r2SCAN meta-GGA predicts that tetragonal CoGePr (space group P4/nmm) has an energy of formation of -0.58 eV per atom. OFR2 predicts that hexagonal Fe$_{3}$Sn (space group P6$_{3}$/mmc) has an energy of formation of 0.06 eV per atom. r2SCAN meta-GGA gives scheelite-type Mo$_{2}$NaNdO$_{8}$ an energy of formation of -2.61 eV per atom. r²SCAN+rVV10 predicts that Au3PTe4 (space group Pmn21) has an energy of formation of 0.11 eV per atom. r2SCAN meta-GGA predicts that tetragonal GeO$_{4}$Sr$_{2}$ (space group I4/mmm) has an energy of formation of -2.67 eV per atom. r2SCAN meta-GGA gives hexagonal BeHfSi (space group P6$_{3}$/mmc) an energy of formation of -0.69 eV per atom. r²SCAN+rVV10 gives orthorhombic Bi$_{3}$CaTh$_{2}$ (space group Immm) an energy of formation of -0.90 eV per atom. r²SCAN+U gives orthorhombic ClSSr (space group Immm) an energy of formation of -2.22 eV per atom.